DFT results

compound & case & method & remark & result \\
\hline
SiCl$_3$CH$_3$(a) → SiCl$_2$CH$_3$(a) + Cl(a) on the Si-terminated (111) face of TiSi$_2$, Strukturbericht C54 & - & r2SCAN+rVV10//rev-vdW-DF2 & not checked against measurements & reaction energy for separately adsorbed reactants and products -0.33 eV \\
Ti(OiPr)4 adsorbed on a free monolayer of MoS2, with one top S in 16 missing & adsorbed without dissociation, 0.72/nm² & HSE06-D3//r2SCAN+rVV10 & not checked against measurements & electronic adsorption energy ΔE$_{ads}$, exothermic negative -1.50 eV \\
isolated slab with 16 metal-atom layers built from bulk P42/nmc HfO$_2$ in the (112) orientation & indices in the a, b, c = 3.6, 3.6, 5.2 Å setting, adsorbate-free, no symmetry breaking allowed & one-shot HSE06 on r2SCAN+rVV10 orbitals and geometries & not checked against measurements; keeps its phase only while its symmetry is held; the k-mesh can miss a band edge & mean ionization potential (IP) of the top and bottom surfaces 6.36 eV; electron affinity averaged over both surfaces 1.24 eV; theoretical band gap (counting any surface states) 5.1 eV \\
cyclic surface species cyclo[C(CCH$_2$)CCHCHCH] on the mixed nickel/silicon-terminated NiSi(111) face & - & rev-vdW-DF2 & - & shortest C–Si bond length between adsorbate and surface 1.89 angstrom; shortest C–Ni bond length between adsorbate and surface 2.31 angstrom; longest C–C bond in the adsorbed species 1.54 angstrom \\